First-principles data

| formula | symmetry | expt. | theory | remark | E_f [eV atom⁻¹] |
|---|---|---|---|---|---|
| Al4AsO3 | #139 | - | LDA | - | -1.21 |
| Sb2CrO2Te3 | #139 | - | PBEsol | - | -0.46 |
| Ba2Mg3Ge | R-3m | - | PET-MAD-S 1.6 (machine-learned potential) | - | -0.23 |
| HfSe2Br2 | #2 | - | r²SCAN+D3(BJ) | - | -1.35 |
| Pd2Si | Fm-3m | Pd2Si (P-62m): formation enthalpy = -240 kJ/mol (298 K) | MACE-MPA-0 (machine-learned potential) | - | -0.63 |
| Re4CoNiSn6 | Immm | - | r2SCAN | - | 0.25 |
| AgNaSn2Cl6 | #146 | - | AM05 | doubtful: it includes the strain energy of another functional's geometry | -1.00 |
| Ta4CN3 | Pmm2 | - | MACE-MPA-0 (machine-learned potential) | - | -0.90 |
| CoPdNi4 | #156 | - | r2SCAN | - | 0.06 |
| Sr4Ga2Al | #166 | - | BEEF-vdW | - | -0.22 |
| TiVTaC3 | Imm2 | - | PBEsol | - | -0.72 |
| CaZnO2 | P-4m2 | - | LDA | - | -2.36 |
| Zn6S2Te3Se | #1 | - | SCAN | doubtful: it includes the strain energy of another functional's geometry | -0.65 |
| LiZn2InO4 | #121 | - | optB88-vdW | - | -1.77 |
| Sc3Hf2ZrP6 | #12 | - | LDA | doubtful: it includes the strain energy of another functional's geometry | -1.50 |
| Nb2CP2 | C2/m | - | r²SCAN+D3(BJ) | - | -0.59 |